compound; case; theory; remark; density of states at the Fermi level in cation plane 13 [per eV per cation]; density of states at the Fermi level in cation plane 14 [per eV per cation]; density of states at the Fermi level in cation plane 15 [per eV per cation]; density of states at the Fermi level in cation plane 16 [per eV per cation]; density of states at the Fermi level in cation plane 17 [per eV per cation]
metal-ferroelectric-metal stack of (001)-oriented P4mm BaTiO3 and Pt(001) electrodes at zero bias; TiO2-terminated, 17 cation planes thick, fcc Pt electrodes lattice-matched to the film, sharp monodomain model, top interface's terminal cations fully replaced by Hf, P up toward the top interface, cation planes numbered from the bottom (P-tail) interface; r2SCAN+rVV10; not checked against measurements; 0.00044; 0.00015; 0.011; 0.013; 0.075
a shorted capacitor of tetragonal (P4mm) BaTiO3 (001) on SrO-ended SrRuO3(001) and under Au(001); 17 cation planes thick, ending in TiO2, cubic perovskite SrRuO3 and fcc Au strained to fit the film, abrupt single-domain model, polarized away from the top interface, planes counted from the interface that the polarization points away from; r2SCAN+rVV10; not checked against measurements; 0.00052; 3.6e-05; 0.0058; 0.0012; 0.078